Calculated properties

Formula  Space group  Method  Result
La3Pt4Al4  Immm, #71  r2SCAN meta-GGA  Al 3p PDOS per atom integrated over occupied states 2.1; Al 3p-band center vs. E_F (occupied states) -3.09 eV
Ba2ScNpS6  P2_1/c, #14  r2SCAN+rVV10  Ba 5p PDOS per atom integrated over occupied states 6.0; mean energy of the filled barium 5p states measured from the valence band edge -12.11 eV; Sc 3d PDOS per atom integrated over occupied states 1.7; Np 6d PDOS per atom integrated over occupied states 2.7; Np 5f PDOS per atom integrated over occupied states 3.9; mean energy of the filled neptunium 5f states measured from the valence band edge -1.09 eV
Sc5HfPd6  Immm  r2SCAN meta-GGA  Sc 3d PDOS per atom integrated over occupied states 1.7; Sc 3d-band center vs. E_F (occupied states) -2.46 eV; Hf 5d PDOS per atom integrated over occupied states 2.9; Hf 5d-band center vs. E_F (occupied states) -2.93 eV; Pd 4d PDOS per atom integrated over occupied states 9.3; Pd 4d-band center vs. E_F (occupied states) -3.80 eV
MnCr2Se3S  Cm, #8  r2SCAN meta-GGA  S 3p PDOS per atom integrated over occupied states 4.8; mean energy of the filled sulfur 3p states measured from the valence band edge -3.44 eV
YMnRh2  Fm-3m, #225  r2SCAN meta-GGA  Y 4d PDOS per atom integrated over occupied states 2.2; Y 4d-band center vs. E_F (occupied states) -2.74 eV; Mn 3d PDOS per atom integrated over occupied states 5.4; Mn 3d-band center vs. E_F (occupied states) -2.87 eV; Rh 4d PDOS per atom integrated over occupied states 8.5; Rh 4d-band center vs. E_F (occupied states) -2.22 eV
C20H22Br2N2O2  P-1, #2  r2SCAN+rVV10  N 2p PDOS per atom integrated over occupied states 2.9; mean energy of the filled nitrogen 2p states measured from the valence band edge -6.49 eV; Br 4p PDOS per atom integrated over occupied states 5.7; mean energy of the filled bromine 4p states measured from the valence band edge -0.22 eV
USb2O6  C2/m  r2SCAN+rVV10  Sb 5p PDOS per atom integrated over occupied states 1.5; mean energy of the filled antimony 5p states measured from the valence band edge -3.82 eV; O 2p PDOS per atom integrated over occupied states 4.7; mean energy of the filled oxygen 2p states measured from the valence band edge -3.42 eV
Pt3Si  P4/mbm  r2SCAN meta-GGA  Pt 5d PDOS per atom integrated over occupied states 9.0; Pt 5d-band center vs. E_F (occupied states) -3.79 eV; Si 3p PDOS per atom integrated over occupied states 2.6; Si 3p-band center vs. E_F (occupied states) -5.77 eV
MgGaSn4  P2_1/c, #14  r2SCAN meta-GGA  Sn 5p PDOS per atom integrated over occupied states 2.5; Sn 5p-band center vs. E_F (occupied states) -3.11 eV
La2ScMg3  P4/mmm, #123  r2SCAN meta-GGA  La 5d PDOS per atom integrated over occupied states 2.8; La 5d-band center vs. E_F (occupied states) -1.08 eV; La 4f PDOS per atom integrated over occupied states 0.1; La 4f-band center vs. E_F (occupied states) -0.63 eV; Sc 3d PDOS per atom integrated over occupied states 2.0; Sc 3d-band center vs. E_F (occupied states) -0.88 eV
LaHfO2N  I2_12_12_1, #24  r2SCAN meta-GGA  La 5d PDOS per atom integrated over occupied states 1.2; mean energy of the filled lanthanum 5d states measured from the valence band edge -2.92 eV; La 4f PDOS per atom integrated over occupied states 0.2; mean energy of the filled lanthanum 4f states measured from the valence band edge -1.90 eV; Hf 5d PDOS per atom integrated over occupied states 1.8; mean energy of the filled hafnium 5d states measured from the valence band edge -3.30 eV
RhPd2Pt9  P4/mmm, #123  r2SCAN meta-GGA  Rh 4d PDOS per atom integrated over occupied states 8.1; Rh 4d-band center vs. E_F (occupied states) -2.78 eV; Pd 4d PDOS per atom integrated over occupied states 9.2; Pd 4d-band center vs. E_F (occupied states) -2.83 eV; Pt 5d PDOS per atom integrated over occupied states 8.9; Pt 5d-band center vs. E_F (occupied states) -3.39 eV
Rb2Y2PaS6  C2/m, #12  r2SCAN+rVV10  Rb 4p PDOS per atom integrated over occupied states 6.0; mean energy of the filled rubidium 4p states measured from the valence band edge -12.08 eV; Y 4d PDOS per atom integrated over occupied states 1.7; Pa 6d PDOS per atom integrated over occupied states 2.4; Pa 5f PDOS per atom integrated over occupied states 1.8; mean energy of the filled protactinium 5f states measured from the valence band edge -1.33 eV
Tb2Ni2Sn  Immm, #71  r2SCAN meta-GGA  Tb 5d PDOS per atom integrated over occupied states 2.2; Tb 5d-band center vs. E_F (occupied states) -2.36 eV; Ni 3d PDOS per atom integrated over occupied states 8.9; Ni 3d-band center vs. E_F (occupied states) -1.89 eV; Sn 5s PDOS per atom integrated over occupied states 1.3; Sn 5s-band center vs. E_F (occupied states) -8.13 eV
Li4RhSnO6  C2, #5  r2SCAN meta-GGA  O 2p PDOS per atom integrated over occupied states 5.1; mean energy of the filled oxygen 2p states measured from the valence band edge -3.20 eV
SbCl4F  I-4, #82  r2SCAN+rVV10  Sb 5s PDOS per atom integrated over occupied states 1.2; mean energy of the filled antimony 5s states measured from the valence band edge -10.14 eV; Sb 5p PDOS per atom integrated over occupied states 1.3; mean energy of the filled antimony 5p states measured from the valence band edge -4.04 eV; Cl 3p PDOS per atom integrated over occupied states 5.3; mean energy of the filled chlorine 3p states measured from the valence band edge -1.20 eV
KCe2NbO6  C2/m, #12  r2SCAN+U  K 3p PDOS per atom integrated over occupied states 5.9; mean energy of the filled potassium 3p states measured from the valence band edge -14.85 eV; Ce 5d PDOS per atom integrated over occupied states 1.1; mean energy of the filled cerium 5d states measured from the valence band edge -5.05 eV; Ce 4f PDOS per atom integrated over occupied states 1.2; mean energy of the filled cerium 4f states measured from the valence band edge -0.51 eV
LaCu5Ga2  Immm, #71  r2SCAN meta-GGA  Ga 4s PDOS per atom integrated over occupied states 1.3; Ga 4s-band center vs. E_F (occupied states) -6.58 eV; Ga 4p PDOS per atom integrated over occupied states 2.6; Ga 4p-band center vs. E_F (occupied states) -2.75 eV
MgZrGa  I4/mmm, #139  r2SCAN meta-GGA  Zr 4d PDOS per atom integrated over occupied states 3.1; Zr 4d-band center vs. E_F (occupied states) -1.45 eV; Ga 4s PDOS per atom integrated over occupied states 1.3; Ga 4s-band center vs. E_F (occupied states) -6.37 eV; Ga 4p PDOS per atom integrated over occupied states 2.9; Ga 4p-band center vs. E_F (occupied states) -2.01 eV
BaCuFeF7  Cc, #9  r2SCAN+U  Ba 5p PDOS per atom integrated over occupied states 6.0; mean energy of the filled barium 5p states measured from the valence band edge -9.74 eV; Cu 3d PDOS per atom integrated over occupied states 9.1; mean energy of the filled copper 3d states measured from the valence band edge -2.71 eV; Fe 3d PDOS per atom integrated over occupied states 5.5; mean energy of the filled iron 3d states measured from the valence band edge -6.07 eV
Hf2PdSb3  P-4m2, #115  r2SCAN meta-GGA  Sb 5p PDOS per atom integrated over occupied states 3.5; Sb 5p-band center vs. E_F (occupied states) -2.92 eV
Zr3TaS8  R-3m, #166  r2SCAN+rVV10  Zr 4d PDOS per atom integrated over occupied states 2.7; Ta 5d PDOS per atom integrated over occupied states 3.6; S 3p PDOS per atom integrated over occupied states 4.5; S 3p-band center vs. E_F (occupied states) -3.66 eV
Sr2BiPuO6  C2/m, #12  r2SCAN+U  Pu 5f PDOS per atom integrated over occupied states 4.7; mean energy of the filled plutonium 5f states measured from the valence band edge -1.84 eV; O 2p PDOS per atom integrated over occupied states 4.9; mean energy of the filled oxygen 2p states measured from the valence band edge -2.58 eV
KLi2CeSb2  P-3m1, #164  r2SCAN+rVV10  K 3p PDOS per atom integrated over occupied states 6.0; mean energy of the filled potassium 3p states measured from the valence band edge -14.70 eV; Ce 5d PDOS per atom integrated over occupied states 1.9; Ce 4f PDOS per atom integrated over occupied states 1.2; mean energy of the filled cerium 4f states measured from the valence band edge -0.10 eV; Sb 5s PDOS per atom integrated over occupied states 1.6
Hf2Ir3Zn2  C2/m, #12  r2SCAN meta-GGA  Hf 5d PDOS per atom integrated over occupied states 3.1; Hf 5d-band center vs. E_F (occupied states) -3.25 eV; Ir 5d PDOS per atom integrated over occupied states 8.1; Ir 5d-band center vs. E_F (occupied states) -2.97 eV; Zn 3d PDOS per atom integrated over occupied states 9.9; Zn 3d-band center vs. E_F (occupied states) -7.29 eV
layered perovskite Li2SrTa2O7  Cmcm, #63  r2SCAN meta-GGA  Ta 5d PDOS per atom integrated over occupied states 2.4; mean energy of the filled tantalum 5d states measured from the valence band edge -3.68 eV; O 2p PDOS per atom integrated over occupied states 5.0; mean energy of the filled oxygen 2p states measured from the valence band edge -2.18 eV
NaFeP2O6F2  P2_1/c, #14  r2SCAN+U  F 2p PDOS per atom integrated over occupied states 5.5; mean energy of the filled fluorine 2p states measured from the valence band edge -5.06 eV
Zr2ON2  C2, #5  r2SCAN meta-GGA  Zr 4d PDOS per atom integrated over occupied states 1.9; mean energy of the filled zirconium 4d states measured from the valence band edge -3.02 eV; O 2p PDOS per atom integrated over occupied states 4.9; mean energy of the filled oxygen 2p states measured from the valence band edge -3.69 eV; N 2p PDOS per atom integrated over occupied states 4.2; mean energy of the filled nitrogen 2p states measured from the valence band edge -1.90 eV
Na3Bi2NpTe6  C2/m, #12  r2SCAN+rVV10  Te 5s PDOS per atom integrated over occupied states 1.8; mean energy of the filled tellurium 5s states measured from the valence band edge -10.45 eV; Te 5p PDOS per atom integrated over occupied states 4.7; mean energy of the filled tellurium 5p states measured from the valence band edge -1.98 eV
Sc5Sb2P  Pnma  r2SCAN meta-GGA  Sc 3d PDOS per atom integrated over occupied states 2.0; Sc 3d-band center vs. E_F (occupied states) -1.78 eV; Sb 5s PDOS per atom integrated over occupied states 1.5; Sb 5s-band center vs. E_F (occupied states) -10.12 eV; Sb 5p PDOS per atom integrated over occupied states 4.0; Sb 5p-band center vs. E_F (occupied states) -3.34 eV
Nb3Mo3Al2  R32, #155  r2SCAN meta-GGA  Nb 4d PDOS per atom integrated over occupied states 4.2; Nb 4d-band center vs. E_F (occupied states) -1.99 eV; Mo 4d PDOS per atom integrated over occupied states 5.3; Mo 4d-band center vs. E_F (occupied states) -1.95 eV; Al 3p PDOS per atom integrated over occupied states 2.2; Al 3p-band center vs. E_F (occupied states) -2.58 eV
RhIr2Zn3Ga3  P-62m, #189  r2SCAN meta-GGA  Ga 4s PDOS per atom integrated over occupied states 1.3; Ga 4s-band center vs. E_F (occupied states) -7.09 eV; Ga 4p PDOS per atom integrated over occupied states 2.4; Ga 4p-band center vs. E_F (occupied states) -4.35 eV